Calculations on the (131) surface of Mg2AlTeI5 [Cm] with r2SCAN+rVV10 yield a specific surface energy of 0.17 J/m^2.